elementary step Al(CH3)2Cl* + TiBr4* → Al(CH3)2BrCl* + TiBr3* on Al-terminated Al3Ti(110)
functional: harmonic transition-state theory on RPBE//rev-vdW-DF2
remark: the program warned about an electronic state; only an estimate, as no saddle converged
log10 of the backward rate constant in site⁻¹ s⁻¹ at 300 °C and unit coverages: 6.5

H elimination from adsorbed cyclo[CH(CH2CH3)CH2CH2CH2CH2] to adsorbed cyclo[C(CH2CH3)CH2CH2CH2CH2] plus adsorbed H on the Si-terminated CoSi2(111) surface
functional: harmonic transition-state theory on RPBE//rev-vdW-DF2
log10 of the backward rate constant in site⁻¹ s⁻¹ at 300 °C and unit coverages: 4.8
log10 of the reactive sticking coefficient at 300 °C: -19.7

SiHI3* → SiI3* + H* on the Si-terminated tetragonal MoSi2(112) surface
functional: harmonic transition-state theory on optB88-vdW//rev-vdW-DF2
remark: the same calculation in rev-vdW-DF2 missed its lab check on barriers; further bonds break past the saddle
log10 of the backward rate constant in site⁻¹ s⁻¹ at 300 °C and unit coverages: -0.2
log10 of the reactive sticking coefficient at 300 °C: 0.0

the reaction Zn(C2H5)* + RuOF4* → Zn(C2H5)F* + RuOF3* on Ru(0001)
functional: harmonic transition-state theory on RPBE//rev-vdW-DF2
log10 of the backward rate constant in site⁻¹ s⁻¹ at 300 °C and unit coverages: 8.9